Calculated properties

monoclinic Nb₂NiSi₂ (C2/m, monoclinic) by r2SCAN → calculated VBM–CBM gap 0.00 eV